First-principles data

| Formula | Method | Remark | Result |
|---|---|---|---|
| ligand-exchange pathway from Rh(CH₂CHCH₂)₃ + GeH₄ to RhH(CH₂CHCH₂)₂ + GeH₃CH₂CHCH₂ in the gas phase | ωB97X-D3(BJ) | - | entropy of the singlet transition state relative to the separated reactants at 298 K and 1 bar -151.8 J/(mol K); zero-point energy of the singlet transition state relative to the separated reactants 8.0 kJ/mol |
| gas-phase oxidative addition RhCp + HF → RhHCpF | ωB97X-D3(BJ) | - | entropy of activation at 298 K and 1 bar relative to the separated reactants on the triplet path -107.0 J/(mol K); zero-point vibrational energy (ZPVE) contribution to the enthalpy of activation from the isolated reactants on the triplet surface -5.3 kJ/mol |
| protonolysis reaction Ga(CH₃)₂(OH)(g) + H₂O(g) → Ga(CH₃)(OH)₂(g) + CH₄(g) | ωB97X-D3(BJ) | - | entropy of the singlet transition state relative to the separated reactants at 298 K and 1 bar -152.2 J/(mol K); zero-point energy of the singlet transition state relative to the separated reactants -1.6 kJ/mol |
| ligand-exchange pathway from InF₃ + GeH₄ to InHF₂ + GeH₃F in the gas phase | ωB97X-D3(BJ) | - | entropy of the singlet transition state relative to the separated reactants at 298 K and 1 bar -130.5 J/(mol K); zero-point energy of the singlet transition state relative to the separated reactants 3.9 kJ/mol |
| protonolysis reaction GeCl₃OCH₃(g) + CH₃OH(g) → GeCl₂(OCH₃)₂(g) + HCl(g) | ωB97X-D3(BJ) | - | entropy of the singlet transition state relative to the separated reactants at 298 K and 1 bar -178.3 J/(mol K); zero-point energy of the singlet transition state relative to the separated reactants -0.4 kJ/mol |
| ligand exchange between Ga(C₂H₅)₃ and SiH₃N(CH₃)₂ to give Ga(N(CH₃)₂)(C₂H₅)₂ and SiH₃CH₂CH₃ in the gas phase | ωB97X-D3(BJ) | - | entropy of the singlet transition state relative to the separated reactants at 298 K and 1 bar -223.6 J/(mol K); zero-point energy of the singlet transition state relative to the separated reactants 12.9 kJ/mol |
| gas-phase oxidative addition TaHCp2 + CH4 → TaH2(CH3)Cp2 | ωB97X-D3(BJ) | - | entropy of the singlet transition state relative to the separated reactants at 298 K and 1 bar -159.1 J/(mol K); zero-point energy of the singlet transition state relative to the separated reactants 3.7 kJ/mol |
| protonolysis reaction TaCl₅(g) + CH₃SH(g) → Ta(CH₃S)Cl₄(g) + HCl(g) | ωB97X-D3(BJ) | - | entropy of the singlet transition state relative to the separated reactants at 298 K and 1 bar -166.1 J/(mol K); zero-point energy of the singlet transition state relative to the separated reactants -2.4 kJ/mol |
| protonolysis reaction Nb(CH₃)₃Cl₂(g) + HI(g) → Nb(CH₃)₃ClI(g) + HCl(g) | ωB97X-D3(BJ) | - | entropy of the singlet transition state relative to the separated reactants at 298 K and 1 bar -161.3 J/(mol K); zero-point energy of the singlet transition state relative to the separated reactants 4.2 kJ/mol |
| protonolysis reaction Rh(CH₃O)F₅(g) + CH₃OH(g) → Rh(CH₃O)₂F₄(g) + HF(g) | ωB97X-D3(BJ) | spin-contaminated; a ground state's spin is unsure | entropy of activation ΔS‡ at 298 K and 1 bar for the quartet path, measured from the separated reactants -131.0 J/(mol K); zero-point contribution to the activation enthalpy from separated reactants, quartet path -10.1 kJ/mol |
| ligand-exchange pathway from GeCl₂(CH₃)₂ + Al(CH₃)₃ to GeCl(CH₃)₃ + Al(CH₃)₂Cl in the gas phase | ωB97X-D3(BJ) | - | entropy of the singlet transition state relative to the separated reactants at 298 K and 1 bar -194.7 J/(mol K); zero-point energy of the singlet transition state relative to the separated reactants 8.4 kJ/mol |
| the gas-phase protolysis MoOClI3 + HI → MoOI4 + HCl | ωB97X-D3(BJ) | - | entropy of the singlet transition state relative to the separated reactants at 298 K and 1 bar -158.5 J/(mol K); zero-point energy of the singlet transition state relative to the separated reactants -0.7 kJ/mol |